r²SCAN run on Pd4AuTl2Se2 [P4/mmm] finished: r2SCAN resistivity of a square wire of width 8 nm at 300 K = 70.0 μΩ cm
PBEsol, harmonic run on GeHf [Fm3̄m, #225], element: Ge finished: DFT-PBEsol per-axis ⟨u²⟩^(1/2) of Ge at T = 298 K = 0.072 angstrom
r²SCAN run on H₃Sc [Pm3̄n, #223] finished: net magnetization = 0.0 μ_B/atom
r²SCAN run on F₁₀H₂Hf₃ [P1̄, #2] finished: calculated bandgap energy = 3.8 eV